| Crystal | Theory | Result |
|---|---|---|
| Ti(CH3CH(CH3)O)3 adsorbed on Al-terminated Al3Ti(110) | rev-vdW-DF2 | shortest bond from adsorbate Ti to surface Ti 2.80 Å; shortest bond from adsorbate Ti to surface Al 2.88 Å; shortest bond from adsorbate O to surface Al 1.90 Å; C-C bond length within the adsorbate 1.52 Å; longest Ti-O bond length within the adsorbate 1.96 Å; longest C-O bond length within the adsorbate 1.46 Å |
| Ti(CH3)Cl on the γ-TiAl(110) surface terminated by Al | rev-vdW-DF2 | shortest bond from adsorbate Ti to surface Ti 2.59 Å; shortest bond from adsorbate Ti to surface Al 2.69 Å; shortest bond from adsorbate C to surface Al 2.22 Å; shortest bond from adsorbate Cl to surface Al 2.51 Å; Ti-C bond length within the adsorbate 2.15 Å; longest C-H bond length within the adsorbate 1.12 Å |
| Ti(N(CH3)2)Cl2 adsorbed on Si-terminated C54-TiSi2(111) | rev-vdW-DF2 | shortest bond from adsorbate Ti to surface Ti 2.71 Å; shortest bond from adsorbate Ti to surface Si 2.83 Å; shortest bond from adsorbate N to surface Si 1.91 Å; Ti-N bond length within the adsorbate 2.10 Å; C-N bond length within the adsorbate 1.49 Å; Ti-Cl bond length within the adsorbate 2.23 Å |